Relaxed structures from a DFT study of K on Ga's site in GaAlSb2 (P-4m2)

They can include metastable forms and reference structures, such as a clean host or a free molecule. Learned potentials proposed many of the starting structures, and made any amorphous part.

A periodic cell (Al24Ga23KSb48, charge -2), relaxed in r2SCAN+rVV10:
96
Lattice="8.6766 0 -12.2576 4.3383 13.0149 -6.1288 8.6766 4.3383 12.2576" pbc="T T T"
Sb 10.852 13.012 -13.811
Sb 15.169 12.992 -13.813
Sb 10.746 8.606 -13.683
Ga 13.016 8.624 -12.263
Ga 8.709 12.886 -12.26
Ga 13.011 12.962 -12.272
Ga 8.68 4.186 -12.188
Ga 8.625 8.521 -12.162
Sb 8.692 1.94 -10.847
Sb 8.644 6.371 -10.672
Sb 13.013 6.464 -10.719
Sb 8.683 10.733 -10.734
Sb 13.023 10.799 -10.733
Sb 17.339 15.106 -10.739
Al 6.616 2.172 -9.256
Al 10.757 2.162 -9.238
Al 10.839 6.459 -9.174
Al 10.849 10.813 -9.199
Al 15.192 10.81 -9.188
Al 6.558 10.949 -9.171
Al 15.176 15.149 -9.19
Al 6.486 6.494 -9.15
Sb 6.509 4.299 -7.663
Sb 10.814 8.649 -7.661
Sb 6.495 8.71 -7.665
Sb 6.55 13.107 -7.684
Sb 10.86 4.292 -7.636
Sb 15.175 8.644 -7.641
Sb 10.914 12.977 -7.65
Sb 15.218 12.979 -7.64
Ga 8.696 13.031 -6.218
Ga 8.676 4.317 -6.132
Ga 13.01 4.284 -6.102
Ga 4.348 8.448 -6.111
Ga 12.979 8.642 -6.145
Ga 8.648 8.661 -6.121
Ga 13.055 12.957 -6.114
Ga 17.383 12.99 -6.107
K 4.368 11.857 -5.861
Sb 4.368 2.042 -4.639
Sb 8.681 2.129 -4.622
Sb 4.332 6.261 -4.63
Sb 8.653 6.485 -4.597
Sb 12.986 6.489 -4.625
Sb 13.015 10.79 -4.586
Sb 17.357 10.82 -4.583
Sb 8.676 10.863 -4.638
Sb 13.016 15.119 -4.58
Sb 17.352 15.192 -4.628
Sb 4.338 9.624 -3.751
Al 6.519 2.122 -3.073
Al 2.222 2.167 -3.104
Al 10.826 6.48 -3.059
Al 15.139 6.489 -3.085
Al 10.826 10.807 -3.057
Al 10.827 15.145 -3.056
Al 15.202 15.143 -3.05
Al 2.185 6.485 -3.042
Al 6.482 6.474 -3.046
Al 6.581 10.759 -2.988
Al 15.183 10.806 -3.032
Al 19.456 15.117 -2.988
Sb 15.139 4.393 -1.551
Sb 2.144 4.311 -1.517
Sb 6.475 4.288 -1.519
Sb 10.781 4.306 -1.518
Sb 10.852 8.638 -1.495
Sb 15.206 8.636 -1.505
Sb 10.832 12.976 -1.508
Sb 15.172 12.978 -1.491
Sb 6.617 8.596 -1.413
Ga 12.995 4.341 -0.077
Ga 4.309 4.288 0.009
Ga 8.63 4.265 0.01
Ga 13.034 8.633 0.013
Ga 8.64 12.953 -0.015
Ga 12.999 13.015 0.032
Ga 8.743 8.56 0.117
Sb 4.319 2.124 1.539
Sb 13.04 6.462 1.539
Sb 8.696 10.797 1.546
Sb 13.015 10.822 1.532
Sb 8.706 6.388 1.6
Sb 13.014 15.173 1.582
Al 10.888 6.444 3.098
Al 6.502 6.46 3.09
Al 10.859 10.839 3.093
Al 10.795 15.25 3.087
Sb 6.508 4.293 4.631
Sb 10.861 4.282 4.64
Sb 10.842 8.636 4.604
Sb 10.866 13.029 4.613
Ga 13.036 8.488 6.09
Ga 8.675 8.647 6.142
Ga 8.68 4.308 6.16
Sb 8.676 6.489 7.669

A periodic cell (Al24Ga23KSb48, atomic moments summing to 1 μB), relaxed in r2SCAN+rVV10:
96
Lattice="8.6766 0 -12.2576 4.3383 13.0149 -6.1288 8.6766 4.3383 12.2576" pbc="T T T"
K 13.061 13.045 -17.276
Sb 10.874 13.017 -13.824
Sb 15.165 13.019 -13.815
Sb 10.794 8.639 -13.718
Ga 13.017 13.014 -12.262
Ga 13.009 8.673 -12.245
Sb 13.015 6.506 -10.723
Sb 8.665 6.608 -10.724
Sb 13.019 10.847 -10.737
Sb 8.675 10.889 -10.726
Sb 17.362 15.178 -10.731
Sb 8.677 2.993 -10.295
Al 10.845 6.529 -9.184
Al 15.189 10.85 -9.193
Al 6.511 10.943 -9.176
Al 10.849 10.865 -9.195
Al 10.939 2.263 -9.122
Sb 6.545 8.706 -7.7
Sb 10.853 8.698 -7.65
Sb 15.183 8.681 -7.651
Sb 15.199 13.021 -7.658
Sb 6.455 4.385 -7.584
Sb 10.9 4.408 -7.566
Sb 6.381 13.018 -7.574
Sb 10.874 13.022 -7.645
Ga 8.627 13.024 -6.241
Ga 8.672 4.348 -6.115
Ga 13.067 4.377 -6.055
Ga 8.679 8.678 -6.132
Ga 13.02 8.682 -6.123
Ga 13.036 13.021 -6.134
Ga 17.362 13.008 -6.129
Sb 17.333 15.203 -4.652
Sb 4.331 2.131 -4.603
Sb 8.677 2.168 -4.615
Sb 4.322 6.422 -4.6
Sb 8.672 6.519 -4.599
Sb 13.044 6.548 -4.561
Sb 17.346 10.842 -4.611
Sb 8.685 10.873 -4.648
Sb 13.012 10.856 -4.61
Sb 13.007 15.186 -4.608
Sb 4.337 10.065 -4.2
Al 6.506 2.159 -3.074
Al 10.848 2.175 -3.074
Al 6.502 6.5 -3.062
Al 10.847 6.513 -3.062
Al 19.506 10.848 -3.064
Al 10.836 10.85 -3.076
Al 15.176 10.855 -3.071
Al 15.183 15.191 -3.08
Al 2.171 2.078 -3.047
Al 15.2 6.428 -3.011
Al 6.597 10.77 -3.007
Al 19.429 15.119 -3.026
Sb 2.2 4.316 -1.568
Sb 15.162 8.673 -1.557
Sb 6.494 4.328 -1.531
Sb 10.812 4.34 -1.531
Sb 10.85 8.683 -1.524
Sb 10.847 13.021 -1.536
Sb 15.161 13.027 -1.532
Sb 15.314 4.329 -1.428
Sb 6.553 8.622 -1.449
Ga 13.052 4.332 -0.124
Ga 17.359 8.882 -0.132
Ga 4.332 4.346 0.001
Ga 8.657 4.331 -0.007
Ga 13.021 8.685 0
Ga 8.68 13.024 -0.02
Ga 13.004 13.035 0.01
Ga 17.294 13.089 0.027
Ga 8.724 8.642 0.053
Sb 4.342 2.155 1.487
Sb 13.001 6.482 1.474
Sb 8.671 10.85 1.51
Sb 13.007 10.852 1.518
Sb 13.013 15.19 1.539
Sb 8.687 6.474 1.551
Al 6.494 2.179 3.058
Al 6.508 6.505 3.078
Al 10.866 6.492 3.065
Al 15.088 6.581 3.109
Al 10.836 10.848 3.055
Al 15.169 10.848 3.065
Al 10.842 15.268 3.092
Sb 6.514 4.339 4.618
Sb 10.851 4.331 4.606
Sb 10.827 8.67 4.593
Sb 10.821 13.031 4.564
Ga 13.022 12.823 5.988
Ga 8.685 4.337 6.143
Ga 13.028 4.338 6.103
Ga 8.671 8.66 6.136
Ga 12.955 8.615 6.157
Sb 8.675 6.503 7.667

A periodic cell (Al24Ga23KSb48, charge -2), relaxed in r2SCAN+rVV10:
96
Lattice="8.6766 0 -12.2576 4.3383 13.0149 -6.1288 8.6766 4.3383 12.2576" pbc="T T T"
Al 10.95 10.831 -15.382
Al 10.823 6.521 -15.286
Sb 10.856 8.71 -13.791
Sb 10.864 13.022 -13.823
Sb 15.169 13.016 -13.81
Ga 13.013 13.067 -12.268
Ga 8.683 4.562 -12.244
Ga 13.012 8.701 -12.246
K 8.721 1.085 -11.906
Sb 8.68 6.759 -10.762
Sb 8.716 10.976 -10.77
Sb 12.996 6.54 -10.71
Sb 13.033 10.892 -10.737
Sb 17.357 15.213 -10.747
Sb 8.69 3.399 -9.88
Al 6.533 6.533 -9.182
Al 10.819 6.542 -9.17
Al 6.564 10.85 -9.245
Al 10.862 10.909 -9.203
Al 15.197 10.89 -9.185
Al 6.449 2.252 -9.111
Al 10.929 2.258 -9.089
Sb 6.495 8.704 -7.658
Sb 10.829 8.739 -7.661
Sb 6.537 12.937 -7.705
Sb 15.179 8.717 -7.645
Sb 10.898 13.068 -7.641
Sb 15.215 13.066 -7.644
Sb 6.405 4.424 -7.547
Sb 10.948 4.432 -7.529
Ga 8.673 13.007 -6.216
Ga 4.37 0.113 -6.149
Ga 8.671 4.402 -6.126
Ga 8.658 8.73 -6.13
Ga 4.356 8.805 -6.063
Ga 12.993 8.762 -6.142
Ga 13.05 13.079 -6.122
Ga 17.388 13.064 -6.128
Ga 4.284 4.487 -6.025
Ga 13.08 4.455 -6.011
Sb 4.352 11.031 -4.7
Sb 8.681 2.224 -4.607
Sb 4.358 2.268 -4.613
Sb 8.665 6.569 -4.587
Sb 13.034 6.653 -4.555
Sb 8.653 10.892 -4.596
Sb 13.02 10.915 -4.591
Sb 17.359 10.877 -4.614
Sb 17.384 15.232 -4.602
Sb 13.008 15.255 -4.596
Sb 4.306 6.642 -4.535
Al 2.226 2.071 -3.067
Al 6.514 2.214 -3.06
Al 10.855 2.213 -3.071
Al 10.84 6.556 -3.052
Al 6.42 10.829 -3.104
Al 10.83 10.879 -3.075
Al 15.199 10.859 -3.061
Al 15.201 15.224 -3.087
Al 15.174 6.463 -3.027
Al 6.496 6.56 -3.036
Sb 15.164 4.293 -1.558
Sb 2.149 4.306 -1.543
Sb 6.469 4.384 -1.508
Sb 10.796 4.381 -1.521
Sb 6.523 8.72 -1.485
Sb 10.853 8.725 -1.503
Sb 15.202 8.683 -1.519
Sb 10.841 13.049 -1.532
Sb 15.185 13.06 -1.548
Ga 13.017 4.334 -0.089
Ga 17.374 13.205 -0.052
Ga 4.293 4.369 0.01
Ga 8.638 4.4 -0.002
Ga 8.688 8.732 0.031
Ga 13.036 8.709 0.012
Ga 8.651 13.057 -0.028
Ga 13.02 13.052 -0.015
Sb 4.324 2.17 1.49
Sb 13.033 6.506 1.49
Sb 8.687 6.562 1.548
Sb 8.694 10.913 1.539
Sb 13.031 10.889 1.53
Sb 13.024 15.207 1.521
Al 10.829 15.198 3.046
Al 6.48 2.207 3.057
Al 6.504 6.537 3.076
Al 10.88 6.541 3.065
Al 10.863 10.887 3.087
Sb 6.509 4.376 4.624
Sb 10.866 4.376 4.604
Sb 10.844 8.714 4.624
Sb 10.888 13.055 4.623
Ga 8.692 4.363 6.128
Ga 8.673 8.678 6.145
Sb 8.685 6.518 7.684

A periodic cell (Al12Ga11KSb24, charge -2), relaxed in r2SCAN+rVV10:
48
Lattice="-4.3383 -8.6766 -6.1288 4.3383 -8.6766 6.1288 -8.6766 4.3383 6.1288" pbc="T T T"
Al -6.357 -6.455 -3.051
Sb -2.132 -13.089 -1.559
Sb -6.432 -8.678 -1.552
Sb -2.102 -8.68 -1.549
Sb -6.48 -4.306 -1.496
Sb -2.104 -4.229 -1.51
Ga -0.017 -13.174 0.002
Ga -4.287 -13.032 -0.022
Ga -8.598 -8.682 -0.016
Ga -4.266 -8.674 -0.015
Ga -8.674 -4.315 -0.014
Ga -4.29 -4.306 0
Sb -0.029 -10.963 1.387
Sb -0.019 -6.424 1.359
Sb -4.28 -10.849 1.49
Sb -8.612 -6.505 1.509
Sb -4.28 -6.501 1.51
Sb 0.15 -15.213 1.609
Sb -8.637 -2.168 1.563
Sb -4.237 -2.166 1.561
Sb 0.142 -2.155 1.565
Al -6.409 -10.92 3.081
Al -2.12 -10.836 3.06
Al -10.771 -6.561 3.087
Al -6.454 -6.524 3.059
Al -2.102 -6.539 3.056
Al -6.435 -2.15 3.066
Al -2.004 -2.221 3.072
Al -10.775 -2.088 3.147
Sb 0.988 -8.662 3.754
Sb -6.538 -8.71 4.579
Sb -2.143 -4.376 4.613
Sb -6.476 -4.34 4.587
Sb -6.428 0.037 4.57
Sb -6.53 -13.004 4.672
Sb -2.315 -8.684 4.656
K 3.378 -8.644 5.693
Ga -8.649 -4.362 6.128
Ga -4.314 -4.358 6.135
Ga -8.605 0.129 6.11
Ga -4.446 -8.674 6.178
Ga -0.107 -8.684 6.157
Sb -4.27 -2.18 7.649
Sb -4.286 -6.499 7.693
Sb 0.109 -6.504 7.658
Al -6.542 -2.111 9.032
Al -6.557 -6.542 9.07
Al -2.045 -6.416 9.212

A periodic cell (Al12Ga11KSb24, atomic moments summing to 1 μB), relaxed in r2SCAN+rVV10 with forces of up to 0.10 eV/Å left:
48
Lattice="-4.3383 -8.6766 -6.1288 4.3383 -8.6766 6.1288 -8.6766 4.3383 6.1288" pbc="T T T"
Al -6.385 -6.462 -3.068
Sb -2.125 -13.066 -1.467
Sb -6.44 -8.658 -1.547
Sb -2.114 -8.652 -1.506
Sb -6.51 -4.315 -1.505
Sb -2.138 -4.266 -1.489
Ga -4.323 -13.009 0.001
Ga -8.601 -8.675 -0.006
Ga -4.292 -8.678 0.003
Ga -8.722 -4.314 -0.035
Ga -4.331 -4.32 -0.002
Sb 0.019 -6.44 1.433
Sb 0.01 -10.887 1.458
Sb -4.31 -10.845 1.519
Sb -8.59 -6.492 1.495
Sb -4.289 -6.496 1.505
Sb -8.621 -2.166 1.538
Sb -4.253 -2.147 1.504
Sb 0.143 -15.159 1.607
Sb 0.166 -2.512 1.838
Al -2.126 -6.505 3.047
Al -6.433 -2.143 3.046
Al -6.435 -10.932 3.125
Al -2.14 -10.851 3.055
Al -6.447 -6.504 3.058
Al -2.11 -2.208 3.124
Al -10.748 -2.111 3.126
Al -10.641 -6.536 3.173
Sb 1.241 -8.641 3.857
Sb -6.525 -8.685 4.579
Sb -2.33 -8.678 4.594
Sb -2.171 -4.378 4.641
Sb -6.464 -4.322 4.584
Sb -6.41 0.033 4.563
Sb -6.63 -13.018 4.729
Ga -8.597 0.077 6.042
K 3.322 -8.975 6.088
Ga -8.646 -8.785 6.14
Ga -0.175 -8.655 6.111
Ga -8.625 -4.334 6.117
Ga -4.431 -8.671 6.164
Ga -4.337 -4.351 6.156
Sb 0.089 -6.499 7.643
Sb -4.241 -2.168 7.646
Sb -4.254 -6.509 7.675
Al -6.477 -6.578 9.08
Al -6.465 -2.036 9.053
Al -2.058 -6.407 9.227

A periodic cell (Al12Ga11KSb24, charge -1, atomic moments summing to 0.5 μB), relaxed in r2SCAN+rVV10:
48
Lattice="-4.3383 -8.6766 -6.1288 4.3383 -8.6766 6.1288 -8.6766 4.3383 6.1288" pbc="T T T"
K -4.219 -8.691 -4.989
Al -6.632 -6.436 -3.047
Sb -6.512 -8.674 -1.592
Sb -2.163 -8.674 -1.599
Sb -2.132 -13.106 -1.511
Sb -6.58 -4.284 -1.492
Sb -2.133 -4.258 -1.475
Ga -4.33 -8.675 -0.068
Ga -8.797 -4.308 -0.088
Ga -4.352 -4.342 -0.031
Sb -4.338 -10.844 1.445
Sb 0.023 -10.842 1.442
Sb -8.687 -6.499 1.446
Sb 0.028 -6.542 1.446
Sb -4.368 -2.142 1.435
Sb -4.336 -6.515 1.47
Sb -8.705 -2.16 1.474
Sb 0.006 -14.382 2.047
Sb -0.004 -2.992 2.073
Al -6.483 -10.921 3.016
Al -2.161 -10.861 2.987
Al -6.515 -6.506 2.998
Al -2.152 -6.499 3.002
Al -6.518 -2.165 2.995
Al 2.129 -10.775 3.082
Al -10.738 -6.602 3.127
Al 2.154 -6.614 3.07
Al -2.299 -2.236 3.091
Al -10.745 -2.064 3.143
Sb -6.464 -8.697 4.499
Sb -2.179 -8.682 4.522
Sb -6.51 -4.338 4.54
Sb -6.466 0.025 4.505
Sb -6.653 -13.01 4.6
Sb -2.27 -4.393 4.644
Sb 2.334 -8.693 4.692
Ga -8.615 -8.684 6.009
Ga 0.046 -8.678 5.958
Ga -8.609 -0.009 6.034
Ga -4.336 -8.67 6.077
Ga -8.666 -4.35 6.077
Ga -0.013 -4.345 6.077
Ga -4.35 -0.027 6.096
Ga -4.409 -4.395 6.179
Sb -0.03 -6.536 7.556
Sb -4.354 -2.182 7.634
Sb -4.378 -6.564 7.669
Al -2.153 -6.429 9.152

A periodic cell (Al12Ga11KSb24, charge -2), relaxed in r2SCAN+rVV10:
48
Lattice="-4.3383 -8.6766 -6.1288 4.3383 -8.6766 6.1288 -8.6766 4.3383 6.1288" pbc="T T T"
Al -2.228 -10.94 -3.066
Al -6.586 -6.52 -3.011
Al -2.114 -6.44 -2.97
Sb -2.18 -13.122 -1.558
Sb -6.505 -8.745 -1.557
Sb -2.152 -8.702 -1.587
Sb -6.58 -4.344 -1.44
Sb -2.06 -4.278 -1.429
Ga -4.316 -8.67 -0.052
Ga -0.025 -12.873 -0.035
Ga -8.758 -4.383 0.005
Ga -4.324 -4.343 -0.014
Ga 0.065 -4.116 0.106
K 0.115 -16.232 0.218
Sb -4.323 -10.863 1.443
Sb -0.015 -10.674 1.415
Sb -8.723 -6.581 1.519
Sb -4.353 -6.528 1.513
Sb -0.004 -6.369 1.486
Sb -8.721 -2.204 1.513
Sb -4.329 -2.183 1.509
Sb 0.038 -1.927 1.494
Sb -0.018 -14.015 2.36
Al -6.457 -11.022 3.018
Al -2.161 -10.918 3.02
Al 2.111 -10.904 2.992
Al -6.541 -6.598 3.036
Al -2.167 -6.558 3.043
Al -6.514 -2.226 3.029
Al -2.093 -2.237 3.014
Al 2.111 -6.662 3.062
Sb -6.447 -13.206 4.471
Sb -6.542 -8.796 4.542
Sb 2.198 -8.825 4.542
Sb -2.215 -8.755 4.558
Sb -6.519 -4.4 4.557
Sb -2.199 -4.394 4.58
Sb -6.517 -0.071 4.595
Ga 0.028 -8.781 5.969
Ga -4.382 -8.729 6.087
Ga -4.356 -4.403 6.114
Ga -0.009 -4.395 6.098
Ga -8.687 -4.163 6.085
Ga -4.339 -0.075 6.115
Sb 0.043 -6.629 7.53
Sb -4.347 -6.586 7.621
Sb -4.353 -2.243 7.654
Al -2.096 -6.639 9.095

A periodic cell (Al12Ga11KSb24, charge -1, net moment 1 μB), relaxed in HSE06:
48
Lattice="-4.3383 -8.6766 -6.1288 4.3383 -8.6766 6.1288 -8.6766 4.3383 6.1288" pbc="T T T"
Al -2.289 -10.938 -3.047
Al -6.731 -6.569 -2.985
Al -2.122 -6.429 -2.93
Sb -2.153 -8.698 -1.585
Sb -2.221 -13.108 -1.525
Sb -6.54 -8.762 -1.533
Sb -6.508 -4.375 -1.47
Sb -2.092 -4.26 -1.433
Ga -4.318 -8.661 -0.072
Ga -0.074 -12.909 0
Ga -0.027 -8.577 -0.006
Ga -4.307 -4.356 0.014
Ga -8.669 -4.401 0.064
Ga 0.022 -4.187 0.14
Sb -4.33 -10.832 1.422
Sb -0.038 -10.745 1.504
Sb -4.376 -6.543 1.517
Sb -0.026 -6.442 1.531
Sb -8.737 -2.18 1.519
Sb -4.353 -2.19 1.521
Sb -0.022 -1.973 1.508
Sb -8.758 -6.594 1.558
Sb -0.109 -14.395 2.189
Al -6.492 -10.883 2.935
Al -2.218 -10.918 3.042
Al -2.144 -2.248 3.034
Al 2.112 -10.834 3.062
Al 2.096 -6.661 3.111
Al -6.561 -6.58 3.055
Al -2.204 -6.58 3.056
Al -6.536 -2.224 3.053
Sb -5.857 -13.14 4.064
Sb -6.573 -8.774 4.583
Sb -2.186 -8.759 4.571
Sb 2.311 -8.774 4.643
Sb -6.541 -4.396 4.58
Sb -2.218 -4.41 4.584
Sb -6.566 -0.079 4.626
Ga 0.078 -8.791 5.978
K -7.959 -12.128 6.145
Ga -4.367 -8.725 6.071
Ga -4.37 -4.396 6.121
Ga -0.056 -4.404 6.132
Ga -4.372 -0.066 6.124
Sb -0.061 -6.657 7.537
Sb -4.412 -6.589 7.619
Sb -4.411 -2.232 7.658
Al -2.209 -6.699 9.092

A periodic cell (Al12Ga11KSb24, charge -2), relaxed in HSE06:
48
Lattice="-4.3383 -8.6766 -6.1288 4.3383 -8.6766 6.1288 -8.6766 4.3383 6.1288" pbc="T T T"
Al -6.412 -6.424 -3.137
Al -2.204 -6.396 -3.098
Sb -6.514 -8.591 -1.575
Sb -2.14 -8.617 -1.625
Sb -6.465 -4.28 -1.557
Sb -2.077 -13.041 -1.463
Sb -2.153 -4.252 -1.532
Ga -4.3 -8.616 -0.093
Ga -8.678 -4.244 -0.116
Ga -8.686 -8.625 -0.03
Ga -4.315 -4.282 -0.007
Ga 0.033 -13.236 0.091
K 0.129 -1.115 0.213
Sb -4.299 -10.77 1.424
Sb -0.023 -6.684 1.424
Sb 0.058 -15.419 1.482
Sb -0.002 -10.978 1.464
Sb -4.346 -6.471 1.486
Sb -8.697 -6.42 1.465
Sb -8.697 -2.108 1.492
Sb -4.351 -2.084 1.481
Sb -0.034 -3.33 2.37
Al -2.16 -10.798 3.02
Al -6.447 -10.712 2.956
Al 2.089 -6.463 3.03
Al -6.528 -6.434 3.034
Al -2.162 -6.45 3.029
Al -6.524 -2.062 3.029
Al 2.081 -10.73 3.085
Al -10.793 -6.538 3.123
Al -2.258 -2.155 3.124
Sb -6.449 -12.806 4.472
Sb -6.512 0.135 4.546
Sb -6.546 -8.607 4.579
Sb -2.213 -8.621 4.558
Sb 2.182 -8.573 4.552
Sb -6.505 -4.262 4.564
Sb -2.294 -4.338 4.676
Ga 0.015 -8.614 5.999
Ga -4.371 -8.607 6.105
Ga -8.685 -4.502 6.062
Ga -0.004 -4.32 6.082
Ga -8.676 -0.143 6.11
Ga -4.416 -4.342 6.228
Sb 0.041 -6.492 7.606
Sb -4.376 -6.501 7.734
Sb -4.374 -2.097 7.652
Al -2.1 -6.317 9.153

A periodic cell (Al12Ga11KSb24), relaxed in HSE06:
48
Lattice="-4.3383 -8.6766 -6.1288 4.3383 -8.6766 6.1288 -8.6766 4.3383 6.1288" pbc="T T T"
K -4.234 -8.588 -4.946
Al -6.617 -6.387 -3.048
Sb -6.465 -8.669 -1.629
Sb -2.177 -8.677 -1.63
Sb -2.183 -13.104 -1.535
Sb -6.568 -4.274 -1.463
Sb -2.127 -4.248 -1.49
Ga -4.319 -8.691 -0.066
Ga -8.812 -4.33 -0.087
Ga -4.333 -4.329 -0.026
Sb -8.677 -6.522 1.442
Sb -4.349 -2.144 1.447
Sb 0.018 -10.864 1.513
Sb -4.333 -10.846 1.468
Sb 0.027 -6.563 1.516
Sb -4.332 -6.516 1.453
Sb -8.7 -2.166 1.463
Sb 0.001 -2.905 1.864
Sb 0.006 -14.3 1.982
Al -6.487 -10.955 3.021
Al -2.181 -10.855 3.029
Al -6.506 -6.516 2.982
Al -2.18 -6.51 3.019
Al -6.512 -2.191 2.98
Al 2.18 -10.752 3.086
Al -10.771 -6.623 3.076
Al -2.253 -2.256 3.062
Al -10.749 -2.032 3.117
Sb -6.444 -8.708 4.473
Sb -6.503 -4.355 4.536
Sb -6.436 -0.007 4.477
Sb -6.678 -13.021 4.623
Sb -2.174 -8.678 4.552
Sb -2.228 -4.392 4.626
Sb 2.368 -8.694 4.71
Ga -8.625 -8.644 5.912
Ga 0.071 -8.678 5.96
Ga -8.584 -0.12 5.966
Ga -4.338 -8.666 6.084
Ga -8.668 -4.36 6.06
Ga -4.386 -4.383 6.149
Ga -0.019 -4.351 6.11
Ga -4.314 -0.038 6.067
Sb -0.023 -6.548 7.576
Sb -4.337 -2.187 7.622
Sb -4.349 -6.548 7.659
Al -2.149 -6.426 9.168
Al -6.486 -2.292 9.205

A periodic cell (Al12Ga11KSb24, net moment 2 μB), relaxed in DD-RSH-CAM:
48
Lattice="-4.3383 -8.6766 -6.1288 4.3383 -8.6766 6.1288 -8.6766 4.3383 6.1288" pbc="T T T"
K -4.25 -8.642 -5.073
Al -6.646 -6.456 -3.049
Sb -6.49 -8.678 -1.596
Sb -2.177 -8.669 -1.617
Sb -2.172 -13.102 -1.548
Sb -6.535 -4.288 -1.528
Sb -2.144 -4.243 -1.518
Ga -4.325 -8.682 -0.052
Ga -8.789 -4.319 -0.115
Ga -4.336 -4.338 -0.028
Sb -8.664 -6.503 1.436
Sb -4.353 -2.133 1.432
Sb -4.339 -10.842 1.472
Sb 0.009 -10.785 1.457
Sb 0.019 -6.551 1.474
Sb -4.337 -6.513 1.471
Sb -8.687 -2.165 1.458
Sb -0.01 -14.379 2.02
Sb -0.003 -2.928 1.983
Al -6.495 -10.926 3.022
Al -2.166 -10.839 2.995
Al -6.51 -6.516 2.997
Al -2.166 -6.517 3.003
Al -6.504 -2.17 2.981
Al 2.139 -10.748 3.059
Al -10.733 -6.581 3.094
Al 2.164 -6.619 3.055
Al -2.295 -2.233 3.092
Al -10.74 -2.072 3.117
Sb -6.479 -8.705 4.494
Sb -2.189 -8.679 4.536
Sb -6.494 -4.339 4.514
Sb -6.458 0.016 4.481
Sb -6.654 -13.015 4.589
Sb -2.232 -4.399 4.609
Sb 2.355 -8.686 4.662
Ga 0.067 -8.678 5.938
Ga -8.647 -8.583 5.991
Ga -8.662 -4.324 6.033
Ga -8.609 -0.09 5.998
Ga -4.351 -8.658 6.081
Ga -0.017 -4.34 6.096
Ga -4.341 -0.035 6.083
Ga -4.391 -4.381 6.152
Sb -0.036 -6.548 7.557
Sb -4.348 -2.184 7.633
Sb -4.365 -6.542 7.667
Al -2.155 -6.431 9.152

A periodic cell (Al12Ga11KSb24), relaxed in DD-RSH-CAM:
48
Lattice="-4.3383 -8.6766 -6.1288 4.3383 -8.6766 6.1288 -8.6766 4.3383 6.1288" pbc="T T T"
K -4.245 -8.647 -4.989
Al -6.62 -6.414 -3.056
Sb -6.479 -8.671 -1.624
Sb -2.182 -8.671 -1.637
Sb -2.178 -13.102 -1.54
Sb -6.558 -4.276 -1.494
Sb -2.147 -4.25 -1.517
Ga -4.324 -8.681 -0.063
Ga -8.803 -4.316 -0.107
Ga -4.337 -4.331 -0.026
Sb -8.683 -6.503 1.442
Sb -4.352 -2.134 1.44
Sb -4.341 -10.839 1.47
Sb 0.012 -10.828 1.494
Sb -4.339 -6.512 1.468
Sb 0.018 -6.536 1.505
Sb -8.698 -2.163 1.467
Sb -0.011 -2.93 1.921
Sb -0.004 -14.375 1.951
Al -6.493 -10.937 3.022
Al -2.179 -10.852 3.009
Al -6.518 -6.505 2.987
Al -2.18 -6.508 3.016
Al -6.51 -2.174 2.976
Al 2.162 -10.753 3.067
Al -10.763 -6.61 3.083
Al -2.279 -2.248 3.075
Al -10.76 -2.052 3.102
Sb -6.457 -8.696 4.474
Sb -2.178 -8.681 4.534
Sb -6.505 -4.337 4.524
Sb -6.439 0.012 4.47
Sb -6.679 -13.015 4.606
Sb -2.24 -4.395 4.625
Sb 2.37 -8.692 4.683
Ga 0.071 -8.672 5.945
Ga -8.632 -8.609 5.941
Ga -8.602 -0.079 5.957
Ga -4.342 -8.664 6.078
Ga -8.671 -4.337 6.052
Ga -0.02 -4.343 6.102
Ga -4.326 -0.029 6.077
Ga -4.397 -4.374 6.158
Sb -0.024 -6.547 7.572
Sb -4.347 -2.175 7.637
Sb -4.358 -6.548 7.66
Al -2.15 -6.419 9.153
Al -6.502 -2.282 9.197

A periodic cell (Al12Ga11KSb24, charge -1, net moment 1 μB), relaxed in DD-RSH-CAM:
48
Lattice="-4.3383 -8.6766 -6.1288 4.3383 -8.6766 6.1288 -8.6766 4.3383 6.1288" pbc="T T T"
Al -2.302 -10.941 -3.052
Al -6.73 -6.58 -2.99
Al -2.126 -6.433 -2.932
Sb -2.149 -8.705 -1.595
Sb -2.222 -13.113 -1.534
Sb -6.54 -8.771 -1.54
Sb -6.514 -4.384 -1.479
Sb -2.088 -4.262 -1.439
Ga -4.315 -8.656 -0.077
Ga -0.075 -12.918 -0.002
Ga -0.027 -8.573 -0.004
Ga -4.307 -4.354 0.011
Ga -8.671 -4.402 0.072
Ga 0.021 -4.169 0.148
Sb -4.328 -10.828 1.426
Sb -0.036 -10.748 1.506
Sb -4.378 -6.54 1.523
Sb -0.025 -6.432 1.536
Sb -8.739 -2.177 1.527
Sb -4.353 -2.187 1.526
Sb -0.024 -1.933 1.496
Sb -8.765 -6.597 1.568
Sb -0.11 -14.389 2.201
Al -6.496 -10.882 2.932
Al -2.215 -10.924 3.041
Al -2.138 -2.251 3.026
Al 2.108 -10.831 3.069
Al 2.093 -6.672 3.119
Al -6.563 -6.582 3.054
Al -2.203 -6.582 3.055
Al -6.536 -2.226 3.052
Sb -5.863 -13.144 4.061
Sb -6.573 -8.777 4.576
Sb -2.181 -8.762 4.566
Sb -6.542 -4.399 4.574
Sb -2.216 -4.411 4.576
Sb -6.571 -0.083 4.625
Sb 2.348 -8.779 4.657
Ga 0.091 -8.793 5.972
K -7.944 -12.108 6.15
Ga -4.366 -8.724 6.07
Ga -4.37 -4.394 6.12
Ga -0.055 -4.403 6.133
Ga -4.371 -0.067 6.125
Sb -0.066 -6.659 7.542
Sb -4.422 -6.586 7.625
Sb -4.419 -2.232 7.667
Al -2.219 -6.706 9.092
